Formula	Symmetry	Functional	Result
V15Au	Pmmm, No. 47	r2SCAN meta-GGA	DOS at the Fermi level (SOC included) 1.08 per eV per atom
Ba2Pt2Al	R-3m	r²SCAN+rVV10	DOS at the Fermi level (SOC included) 0.57 per eV per atom
Cu2IrIn	P4/mmm, No. 123	r2SCAN meta-GGA	DOS at the Fermi level (SOC included) 0.29 per eV per atom
HfNbMn	I4mm, No. 107	r2SCAN meta-GGA	DOS at the Fermi level (SOC included) 0.85 per eV per atom; atomization energy per atom with SOC 5.17 eV per atom